First-principles data

indium monophosphide (space group F-43m, No. 216), Sb substituting for P at the In core of a 30° Shockley partial, Burgers vector 1/6⟨112⟩, line along ⟨110⟩, glide plane (111), core structure: glide set, with its core atoms paired along the line, one defect per 16.7 Å of line by HSE06 on r2SCAN geometries (remark: not checked against measurements) -> most stable charge state at the dislocation core with the Fermi level 65% of the way up the gap 0.00 e, thermodynamically stable defect charge state in bulk, E_F at 65% of the band gap above the VBM 0.00 e
Si2Cl6(ads) → SiCl2SiCl3(ads) + Cl(ads) on Si-terminated C54-TiSi2(111), Cl-precovered at 8.8 nm⁻², periodic surface cell of 1.36 square nanometres by r2SCAN+rVV10//rev-vdW-DF2 (remark: the same calculation in rev-vdW-DF2 missed its lab check on clean surfaces' barriers; the layer has a lower arrangement that the search missed; the surface itself rearranges; counts from the reactant's rearranged layer; the search may have missed a lower arrangement of the layer; may include a further rebuilding of the surface) -> apparent activation energy relative to the gas-phase reactant 1.68 eV
amorphous Ga-Zn-O with Ga:Zn = 1:1, O atom (bonded to 1 Ga and 3 Zn; 3.08 Å from the defect) at interstitial H (charge +1; as a hydroxyl; nearest metals Zn at 2.4 Å, Zn at 2.4 Å, Zn at 2.4 Å, Zn at 2.7 Å and Ga at 2.7 Å) by r2SCAN meta-GGA (remark: not checked against measurements; a learned potential made the glass; without the cell's charged background, about 0.2 eV higher per unit of positive charge; with the core hole its sign may differ) -> initial-state O 1s core-level shift (CLS) from the mean O binding energy in the defect-free film 0.21 eV, initial-state O 1s core-level binding energy shift relative to the same atom in the defect-free structure -0.05 eV
Al(CH3) on Al/Ru-terminated RuAl(110) by r2SCAN+rVV10//rev-vdW-DF2 (remark: the same calculation in rev-vdW-DF2 missed its lab check; the slab's lower magnetic state isn't used) -> formation energy relative to Al(s), CH4(g) and H2(g) -1.01 eV
hydroxylated bixbyite Y2O3(111), with 3.1 bridging OH per nm², reaction O-H* + O-Y(MeCp)2* → (O)2Y(MeCp)* + MeCpH (later ligand exchange; following O-H* + Y(MeCp)3 → O-Y(MeCp)2* + MeCpH; the grafted Y is bonded to one O and one OH of the surface), computational cell spanning 1.94 nm^2 by r2SCAN+rVV10 (remark: the initial surface has a lower form) -> ZPE correction to the reaction energy, to the separated products -0.02 eV
trimethylsilylated α-cristobalite SiO2(101) (2.4 OSiMe3/nm², 2.4 OH/nm²), C atom (in a molecule with no bond to the surface; bonded to 3 H and N; one of 6 alike) of intact adsorbed ZrCp(NMe2)3, adsorbed at a surface density of 0.61 × 10¹⁴ per cm² by r2SCAN ΔSCF on r2SCAN+rVV10 geometries (remark: its lab check passed, but had no case like this; one of several forms of this termination) -> C 1s binding energy (referenced to the vacuum level of the adsorbate-free surface, calibrated to one measured line) 289.97 eV
zinc-blende AlAs (space group F-43m), vacancy of Al next to interstitial H, in its lowest form at each charge by r2SCAN meta-GGA (remark: not checked against measurements) -> lowest principal value of the defect elastic dipole, q = -1, Fermi energy at the valence-band maximum (expansion positive) -4.5 eV, middle principal elastic dipole moment at charge -1, Fermi level at VBM (sign convention: positive expands the crystal) -0.9 eV, highest elastic dipole principal value for the defect with charge -1, Fermi level at the top of the valence band (expansion positive) 0.8 eV
gallium mononitride (space group P6_3mc, No. 186), Ga knock-on, wurtzite phase, recoil atom with 4 N bonds, 192-atom simulation cell, 0 K, recoil direction [-0.52 1 -0.48 0.13] at 41° to a bonded neighbour, trajectory missing the Ga atom 3.2 Å ahead by 0.5 Å by r2SCAN molecular dynamics (remark: not checked against measurements) -> minimum recoil energy to leave any persistent lattice defect 44.8 eV, threshold displacement energy for Frenkel pair formation (not necessarily involving the struck atom) 44.8 eV
reaction 1/2 [CoCl2]2(g) + 2 SiH(CH3)3(g) → Co(s) + 2 SiCl(CH3)3(g) + H2(g) by ωB97M-V with measured sublimation enthalpies (remark: this method missed its lab check) -> reaction enthalpy at 298 K -2.39 eV
silicon carbodiimide nitride (space group Aea2, No. 41), substitutional H impurity at the N site (H_{N}), substitutional site 8b, coordination number 1 with C ligands, mean bond length at the site 1.21 Å by HSE06 hybrid DFT -> nearest-neighbour distance d_NN of H (neighbour: Si), charge -3 1.48 angstrom, hydrogen displacement from the lattice site in the -3 charge state 0.97 angstrom
hydrogen-terminated InN(0001) surface, reaction H2O(g) + H* → OH* + H2(g) (exchange with a surface group; the molecule's H atom bonds to the surface group's H atom, and the rest of the molecule stays on the surface) at a surface In atom, H coverage of 3/4 monolayer, surface supercell of 1.30 nm² by HSE06-D3(BJ)//r2SCAN+rVV10 (remark: not checked against measurements) -> adsorption energy before reaction, E(adsorbed) − E(separated) -1.11 eV, reaction energy after desorption of the gaseous product, relative to the separated reactants -0.42 eV, reaction energy from separated reactants to adsorbed products, before desorption -0.53 eV, desorption energy of the volatile product 0.11 eV
H loss from cyclo[C(CH2CH3)CH2CH2CH2CH2]* to the surface, giving cyclo[C(CH2CH3)CH2CH2CH2CH]* + H*, on Ir(100) by r2SCAN+rVV10//rev-vdW-DF2 (remark: not checked against measurements) -> ΔE of reaction with adsorbates at infinite separation -0.87 eV
amorphous In-Ga-Zn oxide (In:Ga:Zn = 3:2:1), In atom (bonded to 5 O; to 6 O without the defect; 2.56 Å from the defect) at an O vacancy (charge 0; the missing O was bonded to 3 In and 1 Ga; nearest metals Ga at 1.6 Å, In at 2.0 Å, In at 2.6 Å, In at 2.6 Å and In at 3.6 Å) by LAK on r2SCAN geometries (remark: such values missed their lab check, which had only other elements; a learned potential made the glass) -> C_Q(¹¹⁵In) 206 MHz
gas-phase protolysis Ru(MeCp)2 + HCl → Ru(MeCp)Cl + MeCpH, MeCpH: 1-methylcyclopentadiene by PBE0-D3(BJ)//ωB97X-D3(BJ) (remark: the same calculation in ωB97M-V missed its lab check on transition metals' reaction enthalpies) -> ΔH_rxn at 298 K 190.3 kJ/mol
N atom adsorbed on bare TiC(100), adsorbate surface density 0.82 × 10¹⁸ m⁻² by r2SCAN+rVV10 (remark: a bond of the surface opens) -> adsorbate charge state from Bader charge analysis (net charge, electron gain negative) -1.40 e, adsorption-induced work function change 0.07 eV, absolute net spin population of the adsorbate from Hirshfeld analysis 0.00 μB
reaction Cu(hfac)(cod)(g) + 1/2 SiH(CH3)3(g) → Cu(s) + 1/2 Si(CH3)3(OC(CF3)(CHC(CF3)(O)))(g) + 1/2 Hhfac(g) + cod(g), Hhfac: hexafluoroacetylacetone (enol), cod: 1,5-cyclooctadiene, hfac: hexafluoroacetylacetonate by ωB97M(2) with measured sublimation enthalpies (remark: the same calculation in ωB97M-V missed its lab check) -> reaction enthalpy at 298 K 0.11 eV